Calculated properties

r²SCAN predicts that FeNiRuGe (F-43m, No. 216) has an occupation n_3d per Fe atom of 6.6, a normalized first moment of the occupied Fe 3d projected density of states about EF of -3.69 eV, an occupation n_3d per Ni atom of 8.9, a normalized first moment of the occupied Ni 3d projected density of states about EF of -2.44 eV, an occupation n_4d per Ru atom of 7.6 and a normalized first moment of the occupied Ru 4d projected density of states about EF of -3.17 eV.

r²SCAN predicts that Ba2ThPoO6 (R-3, No. 148) has an occupation n_5p per Ba atom of 5.9, a barycentre of the filled part of the Ba 5p band referenced to the valence band edge Ev of -12.15 eV, an occupation n_6d per Th atom of 1.5, a barycentre of the filled part of the Th 6d band referenced to the valence band edge Ev of -3.43 eV, an occupation n_5f per Th atom of 0.7 and a barycentre of the filled part of the Th 5f band referenced to the valence band edge Ev of -2.41 eV.

r2SCAN+U gives Rb2TlCo2F7 (Imm2, No. 44) an occupation n_4p per Rb atom of 6.0, a barycentre of the filled part of the Rb 4p band referenced to the valence band edge Ev of -8.99 eV, an occupation n_6s per Tl atom of 1.9, a barycentre of the filled part of the Tl 6s band referenced to the valence band edge Ev of -2.31 eV, an occupation n_6p per Tl atom of 0.5 and a barycentre of the filled part of the Tl 6p band referenced to the valence band edge Ev of -3.95 eV.

r²SCAN predicts that Ca2ScZrAs4 (P2/m, No. 10) has an occupation n_3d per Sc atom of 1.7, an occupation n_4d per Zr atom of 2.8, an occupation n_4s per As atom of 1.7, a normalized first moment of the occupied As 4s projected density of states about EF of -9.87 eV, an occupation n_4p per As atom of 4.3 and a normalized first moment of the occupied As 4p projected density of states about EF of -1.74 eV.

r²SCAN gives Co3Ni8 (C2/m, No. 12) an occupation n_3d per Co atom of 7.7, a normalized first moment of the occupied Co 3d projected density of states about EF of -3.01 eV, an occupation n_3d per Ni atom of 8.8 and a normalized first moment of the occupied Ni 3d projected density of states about EF of -2.42 eV.

r²SCAN predicts that Ba2Ca3Pt2 (C2/m, No. 12) has an occupation n_5p per Ba atom of 6.0, a normalized first moment of the occupied Ba 5p projected density of states about EF of -14.22 eV, an occupation n_5d per Pt atom of 9.5 and a normalized first moment of the occupied Pt 5d projected density of states about EF of -2.94 eV.

r²SCAN predicts that BaLaAg3 (Cmcm, No. 63) has an occupation n_5p per Ba atom of 6.0, a normalized first moment of the occupied Ba 5p projected density of states about EF of -14.09 eV, an occupation n_5d per La atom of 2.2, a normalized first moment of the occupied La 5d projected density of states about EF of -1.50 eV, an occupation n_4f per La atom of 0.1 and a normalized first moment of the occupied La 4f projected density of states about EF of -1.58 eV.

r2SCAN+U gives Nd2CoMnO6 (P21/c) an occupation n_2p per O atom of 5.0 and a barycentre of the filled part of the O 2p band referenced to the valence band edge Ev of -2.94 eV.

r²SCAN gives Sc2CuAuC (P4/mmm, No. 123) an occupation n_2p per C atom of 3.7 and a normalized first moment of the occupied C 2p projected density of states about EF of -3.18 eV.

r2SCAN+rVV10 predicts that Y4CuTe2Se (P2/m, No. 10) has an occupation n_4d per Y atom of 2.2, a normalized first moment of the occupied Y 4d projected density of states about EF of -2.58 eV, an occupation n_3d per Cu atom of 9.6, a normalized first moment of the occupied Cu 3d projected density of states about EF of -3.27 eV, an occupation n_5s per Te atom of 1.6 and a normalized first moment of the occupied Te 5s projected density of states about EF of -12.32 eV.

r²SCAN gives CaAl2Si2O8 (P-3c1, No. 165) an occupation n_3p per Al atom of 0.7, a barycentre of the filled part of the Al 3p band referenced to the valence band edge Ev of -3.62 eV, an occupation n_3p per Si atom of 0.9, a barycentre of the filled part of the Si 3p band referenced to the valence band edge Ev of -4.12 eV, an occupation n_2p per O atom of 5.2 and a barycentre of the filled part of the O 2p band referenced to the valence band edge Ev of -2.53 eV.

r2SCAN+U predicts that CsYPuBr6 (P-31c, No. 163) has an occupation n_5p per Cs atom of 6.0, a barycentre of the filled part of the Cs 5p band referenced to the valence band edge Ev of -10.40 eV, an occupation n_4d per Y atom of 1.5, a barycentre of the filled part of the Y 4d band referenced to the valence band edge Ev of -5.44 eV, an occupation n_6d per Pu atom of 1.0 and a barycentre of the filled part of the Pu 6d band referenced to the valence band edge Ev of -5.24 eV.

r2SCAN+rVV10 gives Ti3TeSe6 (P-3m1, No. 164) an occupation n_3d per Ti atom of 2.7, a normalized first moment of the occupied Ti 3d projected density of states about EF of -2.94 eV, an occupation n_5s per Te atom of 2.0, a normalized first moment of the occupied Te 5s projected density of states about EF of -10.50 eV, an occupation n_5p per Te atom of 4.0 and a normalized first moment of the occupied Te 5p projected density of states about EF of -1.78 eV.

r²SCAN predicts that La3Mg3PdIn2 (P-62m, No. 189) has an occupation n_5s per In atom of 1.3, a normalized first moment of the occupied In 5s projected density of states about EF of -5.26 eV, an occupation n_5p per In atom of 2.7 and a normalized first moment of the occupied In 5p projected density of states about EF of -1.15 eV.

r²SCAN gives La3Au4In4 (Immm, No. 71) an occupation n_5d per La atom of 2.2, a normalized first moment of the occupied La 5d projected density of states about EF of -2.34 eV, an occupation n_4f per La atom of 0.2, a normalized first moment of the occupied La 4f projected density of states about EF of -1.87 eV, an occupation n_5d per Au atom of 9.5 and a normalized first moment of the occupied Au 5d projected density of states about EF of -5.06 eV.

r2SCAN+rVV10 predicts that Ag2MnGeTe4 (I-42m, No. 121) has an occupation n_4p per Ge atom of 2.4, an occupation n_5s per Te atom of 1.8, a barycentre of the filled part of the Te 5s band referenced to the valence band edge Ev of -11.36 eV, an occupation n_5p per Te atom of 4.6 and a barycentre of the filled part of the Te 5p band referenced to the valence band edge Ev of -2.78 eV.